When AlCdSbSe (R3m, No. 160) is calculated with HSE06+D3, the net magnetic moment is 0.00 μB per atom.